[MACE-MPA-0 (machine-learned potential)] LiNb3O8 (P1), neutral O vacancy (site 4 of 8), 36-atom cell, from the pure elements: formation energy E_f = 3.90 eV